Computed values

| Compound | System | Functional | Remark | Result |
|---|---|---|---|---|
| H-passivated Si(100)-(2×1), each dimer atom bonded to one H | reaction Si-H* + Hf(NEtMe)4 → Si-Hf(NEtMe)3* + HNEtMe (ligand exchange on a hydrogen-ended surface), 1.18 nm² cell | r2SCAN+rVV10 | not checked against measurements; a lower path may exist; crowded by its periodic images | activation barrier (from the adsorbed state) 0.60 eV; transition-state energy (relative to the separated reactants) -0.21 eV; reverse barrier (from the adsorbed products) 0.14 eV |
| hydroxylated α-cristobalite SiO2(101) with 4.9 single silanols per nm² | reaction O-SiMe3* + WF6 → O-WF5* + SiMe3F (inhibitor's displacement; following O-H* + SiMe3(NMe2) → O-SiMe3* + HNMe2; the grafted Si is bonded to one O of the surface), 1.63 nm² cell | HSE06-D3(BJ)//r2SCAN+rVV10 | not checked against measurements; a higher saddle may lie on the way | activation barrier (from the adsorbed state) 2.00 eV; transition-state energy (relative to the separated reactants) 1.56 eV; reverse barrier (from the adsorbed products) 2.39 eV; overall barrier (largest rise from any state to a later one, desorption included) 2.00 eV |
| Cl-saturated Si(001)-(2×1) surface | reaction AsH3(g) + Cl* → AsH2* + HCl(g) (exchange with a surface group; the two bonds swap partners) at a surface Ge atom next to Si, 2.36 nm² cell | rev-vdW-DF2//r2SCAN+rVV10 | not checked against measurements | activation barrier (from the adsorbed state) 0.77 eV; transition-state energy (relative to the separated reactants) 0.63 eV; reverse barrier (from the adsorbed products) 0.48 eV |
| amorphous Si3N4 surface with 4.3 NH2 nm⁻² and 4.3 NH nm⁻² | reaction N-H* + Ru(EtCp)(dmpd) → N-Ru(EtCp)* + Hdmpd (Ru(EtCp)(dmpd) = (2,4-dimethylpentadienyl)(ethylcyclopentadienyl)ruthenium) at a full inhibitor layer of butanal (bound by butanal → C4H8O*; 0.9 per nm²), 1.16 nm² cell | optB88-vdW//r2SCAN+rVV10 | not checked against measurements; crowded by its periodic images; from a constrained structure, not a true saddle; its edge-sharing tetrahedra may be unusually reactive; one patch of a glass that a learned potential made; the slab has a lower form | activation barrier (from the adsorbed state) 1.48 eV |
| Cl-passivated Ge(110) | reaction GeH4(g) + Cl* → GeH3* + HCl(g) (exchange with a surface group; the two bonds swap partners) at a surface Ge atom, 1.36 nm² cell | HSE06-D3(BJ)//r2SCAN+rVV10 | not checked against measurements; includes the strain of a crowded layer | activation barrier (from the adsorbed state) 2.47 eV; transition-state energy (relative to the separated reactants) 2.29 eV |
| hydroxylated (0001) surface of α-Al2O3 with a bridging OH density of 15.3 nm⁻² | etch step *Al + *OH + HF(g) + NH3(g) → *Al-F + H2O(g) + NH3(g) (HF turning OH into H2O, with NH3 as the proton's relay), 1.37 nm² cell | rev-vdW-DF2//r2SCAN+rVV10 | not checked against measurements; a lower path may exist; a surface atom is also pulled from its site | activation barrier (from the adsorbed state) 1.61 eV; transition-state energy (relative to the separated reactants) 0.35 eV; reverse barrier (from an intermediate) 0.49 eV |